DFT results

A neutral Ni vacancy in LaNi₂AsN in Cmcm, orthorhombic (under nickel-rich conditions) was studied in DFT (r2SCAN), where its unrelaxed defect formation energy equals 1.12 eV and its change in net magnetic moment equals 0.0 Bohr magnetons.
A neutral Fe vacancy in Ca₂FeAlPO₃ in P4/nmm, tetragonal (under iron-rich conditions) was studied in DFT (r2SCAN), where its unrelaxed defect formation energy equals 1.24 eV and its change in net magnetic moment equals 2.9 Bohr magnetons.
A neutral Ta vacancy in Ta2N in P-31m (Ta-rich) was studied in DFT (r2SCAN), where its unrelaxed defect formation energy equals 3.11 eV and its change in net magnetic moment equals 0.0 Bohr magnetons.
A neutral Ge vacancy in Sr₃MgGeN₄ in Pnna, orthorhombic (under germanium-rich conditions) was studied in DFT (r2SCAN), where its unrelaxed defect formation energy equals 8.09 eV and its change in net magnetic moment equals 2 Bohr magnetons.
Within DFT (r2SCAN), a neutral Nb vacancy in CaNb₂O₄ in Pbcm, orthorhombic (4d position, fractional coordinates 0.16, 0.75, 0.25, Nb-rich chemical potential) is found to have an unrelaxed defect formation energy of 5.63 eV and a change in net magnetic moment of 1 Bohr magnetons.
A neutral Ti vacancy in Ti₃Cu₄ in I4/mmm, tetragonal (lattice site 2a (0 0 0), μ_Ti at the Ti-rich limit) was studied in DFT (r2SCAN), where its unrelaxed defect formation energy equals 2.65 eV and its change in net magnetic moment equals 1.6 Bohr magnetons.
A neutral Nb vacancy in Ti7NbN8 in Fm-3m (Nb-rich) was studied in DFT (r2SCAN), where its unrelaxed defect formation energy equals 2.21 eV and its change in net magnetic moment equals 0.0 Bohr magnetons.
Within DFT (r2SCAN), a neutral B vacancy in Sr₂BN₂Cl in Pnma, orthorhombic (under boron-rich conditions) is found to have an unrelaxed defect formation energy of 8.13 eV and a change in net magnetic moment of 1 Bohr magnetons.
A neutral La vacancy in LaNiP in P63/mmc (site 2b at 0 0 0.25, La-rich) was studied in DFT (r2SCAN), where its unrelaxed defect formation energy equals 4.34 eV and its change in net magnetic moment equals 0.0 Bohr magnetons.
Within DFT (r2SCAN), a neutral La vacancy in LaYPd₂Ga₂ in P3̄m1, trigonal (under lanthanum-rich conditions) is found to have an unrelaxed defect formation energy of 3.98 eV and a change in net magnetic moment of 0.0 Bohr magnetons.
Within DFT (r2SCAN), a neutral Zr vacancy in Zr3Ta2C5 in R-3m (site 3a at 0 0 0, Zr-rich) is found to have an unrelaxed defect formation energy of 6.82 eV and a change in net magnetic moment of 0.0 Bohr magnetons.
A neutral Si vacancy in YSi₃ in I4/mmm, tetragonal (Wyck. 16m, x/a = 0.19, y/b = 0.19, z/c = 0.39, Si-rich chemical potentials) was studied in DFT (r2SCAN), where its unrelaxed defect formation energy equals 0.43 eV.
A neutral Sn vacancy in thoreaulite (SnTa₂O₆) (under tin-rich conditions) was studied in DFT (r2SCAN), where its unrelaxed defect formation energy equals 5.00 eV and its change in net magnetic moment equals 0.0 Bohr magnetons.
A neutral Ge vacancy in ordered Sn₀.₅Ge₀.₅ in F4̄3m, cubic (under germanium-rich conditions) was studied in DFT (r2SCAN), where its unrelaxed defect formation energy equals 2.16 eV.
A neutral Ag vacancy in AgInS2 in R-3m (Ag-rich) was studied in DFT (r2SCAN), where its unrelaxed defect formation energy equals 0.62 eV.
A neutral Sc vacancy in Sc₂SeS₂ in Immm, orthorhombic (under scandium-rich conditions) was studied in DFT (r2SCAN), where its unrelaxed defect formation energy equals 9.11 eV and its change in net magnetic moment equals 1 Bohr magnetons.
A neutral Fe vacancy in Fe₇Co in I4/mmm, tetragonal (lattice site 2a (0 0 0), μ_Fe at the Fe-rich limit) was studied in DFT (r2SCAN), where its unrelaxed defect formation energy equals 2.16 eV and its change in net magnetic moment equals -1.4 Bohr magnetons.
A neutral Li vacancy in Li₂PtH₂ in Immm, orthorhombic (under lithium-rich conditions) was studied in DFT (r2SCAN), where its unrelaxed defect formation energy equals 1.53 eV and its change in net magnetic moment equals 0.0 Bohr magnetons.
A neutral N vacancy in Ba2NF in R-3m (N-rich) was studied in DFT (r2SCAN), where its unrelaxed defect formation energy equals 2.70 eV.
A neutral O vacancy in β-TaON in P21/c (O-rich) was studied in DFT (r2SCAN), where its unrelaxed defect formation energy equals 6.01 eV and its change in net magnetic moment equals 0.0 Bohr magnetons.
A neutral Hf vacancy in HfZrO4 in P-4m2 (Hf-rich) was studied in DFT (r2SCAN), where its unrelaxed defect formation energy equals 18.39 eV and its change in net magnetic moment equals 2 Bohr magnetons.
A neutral S vacancy in barium disulfide in C2/c, monoclinic (under sulfur-rich conditions) was studied in r²SCAN+rVV10, where its unrelaxed defect formation energy equals 1.39 eV and its change in net magnetic moment equals 0.0 Bohr magnetons.
Within DFT (r2SCAN), a neutral Sc vacancy in La₂ScMgO in P4/mmm, tetragonal (under scandium-rich conditions) is found to have an unrelaxed defect formation energy of 2.03 eV and a change in net magnetic moment of 0.0 Bohr magnetons.
A neutral Ta vacancy in Ta₄N₅ in I4/m, tetragonal (under tantalum-rich conditions) was studied in DFT (r2SCAN), where its unrelaxed defect formation energy equals 3.69 eV and its change in net magnetic moment equals 0.0 Bohr magnetons.